DFT results

formula	case	theory	shortest adsorbate–surface H–C distance [Å]
atomic H adsorbed on bare 4H-SiC(11-20)	coverage 0.93 per nm²	r²SCAN+rVV10	1.10